First-principles data

optB88-vdW predicts that a substitutional zirconium impurity at the yttrium site (18-fold site) in Cu5Pd5Y2 [Pmmm] (1 in 4) has a density of states within about 0.4 eV of the Fermi level of 0.391 states/eV per atom.
r2SCAN meta-GGA predicts that K2RbFrBr3Cl [Pm] (remark: doubtful) has a hole mass (harmonic mean over directions) of 2.816 m_e.
r2SCAN meta-GGA gives IrNi3Zr2 [R-3m] (remark: doubtful: the cell and its end members may not have kept one structure) an energy of mixing from ZrNi2 and ZrIr2 in the Fd-3m structure of -84.66 meV/atom.
rVV10 predicts that MnTi2Te6 [C2/m] has a volume of 27.8 Å³ per atom.
r2SCAN meta-GGA gives Cu5Ni2Co [R3m] a formation energy of 0.03 eV per atom.
DFT (PBEsol) gives a substitutional nickel impurity at the zinc site (14-fold site) in SnGaZn2Pd4 [P4/mmm] (1 in 8) a density of states within about 0.4 eV of the Fermi level of 0.423 states/eV per atom.
SOGGA11 gives a silver substitutional in Ru (ruthenium metal) (4.17% Ag) a density of states within about 0.4 eV of the Fermi level of 0.880 states/eV per atom.
PET-MAD-S 1.6+D3(BJ) (machine-learned potential) predicts that a neutral selenium vacancy (site 2 of 2) in Zn7CdSe2Te6 [Pmm2] (32-atom cell, from the pure elements) has a formation energy of 3.82 eV.
DFT (PBEsol) gives Cu3Au [P6_3/mmc] a density of states within about 0.4 eV of the Fermi level of 0.326 states/eV per atom.
SOGGA predicts that L1₂-ordered AgPt3 has a density of states within about 0.2 eV of the Fermi level of 0.908 states/eV per atom.
DFT (PBEsol) gives AgFe2S3 [P2_1/c] (remark: doubtful) a shortest distance between two atoms of 2.103 Å.
TM predicts that the neutral boron interstitial in Al3Pt12Ta [P4/mmm] (32-atom cell, from the pure elements) (remark: doubtful: it includes the strain energy of another functional's geometry) has a formation energy of 1.37 eV.
HSE06 hybrid DFT predicts that NiRb2S2(010) [Immm] (10.7 Å film) (remark: doubtful: it includes the strain energy of another functional's geometry) has a surface energy of 0.63 J/m².
SOGGA gives a substitutional tantalum impurity at the indium site in wurtzite indium(III) phosphide (1 in 18) (remark: doubtful: the moment doesn't fit the electron count, so bands are partly filled on this k-mesh) a net spin moment of the cell of 1.75 μB and a largest spin moment on one atom of 0.876 μB.
r2SCAN meta-GGA predicts that a substitutional magnesium impurity at the silver site in AlCuAg2Sc4 [R-3m] (1 in 8) has a substitution energy of 0.44 eV.
r2SCAN meta-GGA predicts that a substitutional rhenium impurity at the cobalt site in B2 GaCo (1 in 16) has a density of states within about 0.4 eV of the Fermi level of 0.479 states/eV per atom.
r²SCAN+D4 gives a neutral sulfur vacancy (site 1 of 2) in In2S3 (indium sulphide) [Fddd] (40-atom cell, S-rich) (remark: doubtful: it includes the strain energy of another functional's geometry) a formation energy of 2.71 eV.
vdW-DF-C09 predicts that Ta2Ti(110) [I4/mmm] (7.0 Å film) has a surface energy of 2.66 J/m².
MS-B86bl gives NbRuAu [Cmcm] (remark: doubtful: it includes the strain energy of another functional's geometry) a formation energy of -0.20 eV per atom.
OFR2 gives AlB6N4P3 [R3m] a calculated gap between filled and empty levels of 0.000 eV.
PBEsol+DMFT predicts that SrPbCuO2F2 [Cmcm] has a largest lasting moment of a d shell in the paramagnet of 0.762 μB and a largest instantaneous moment of a d shell of 0.909 μB.
r²SCAN+SOC predicts that SnAuPt4(001) [P2_1/m] (20.8 Å film) has a work function of 5.08 eV.
GAM gives Ga2Co2Fe2NbTa [P-4m2] a density of states within about 0.4 eV of the Fermi level of 0.660 states/eV per atom, a spin polarisation near the Fermi level of 39.88 % and a largest spin moment on one atom of 0.681 μB.
HSE06 hybrid DFT gives a two-dimensional (2D) nanosheet of SnI2O6F2 a calculated widest gap near the Fermi level of 5.057 eV and a calculated gap between filled and empty levels of 5.057 eV.
HSE06+D3(BJ) predicts that a two-dimensional (2D) nanosheet of WNbS3Se [P2_1/m] (1 layer) (remark: doubtful: it includes the strain energy of another functional's geometry) has a formation energy of -0.88 eV per atom.
r2SCAN meta-GGA predicts that Sc4AsSe4(001) [I4/m] (5.4 Å film) has a surface energy of 0.42 J/m².
DFT (PBEsol) gives Nb5CuO6 [Cm] (close pair) a shortest distance between the two Cu atoms of 2.644 Å.
DFT-LDA predicts that CaTiF6 [Fm-3m] has a calculated band gap of 4.86 eV.
MACE-MPA-0 (machine-learned potential) predicts that a substitutional ruthenium impurity at the titanium site in beta-aluminium titanate [Cmcm] (1 in 6) has a substitution energy of 7.35 eV.
HSE06 hybrid DFT predicts that In2AgSc3(10-10) [P-3m1] (8.5 Å film) has a work function of 3.61 eV.
DFT (PBEsol) predicts that Ga2In4SbP5 [C2/m] has a formation energy of 0.00 eV per atom.
r²SCAN+D3(BJ) predicts that Sb2S3 [P-1] has a lattice constant a of 6.211 Å, a lattice constant b of 8.817 Å and a lattice constant c of 10.71 Å.